First-principles data

- NiGe (nickel germanide) (No. 62), MnP structure with b < a < c, under uniaxial tensile stress in the [100] direction: DFT-PBEsol (remark: not checked against measurements) engineering tensile strain at the peak stress 25 %
- Pd2Si (palladium silicide) (No. 189), Fe2P structure, under uniaxial tensile stress along [10-10]: RPBE (remark: not checked against measurements; the structure may change to another form before the highest stress; in r2SCAN an instability sets in before the peak) engineering tensile strain at the peak stress 47.5 %
- TiO2 (titanium dioxide) (No. 136), rutile structure, uniaxial tensile stress along [001]: RPBE (remark: not checked against measurements; in r2SCAN an instability sets in before the peak) engineering tensile strain at the peak stress 35 %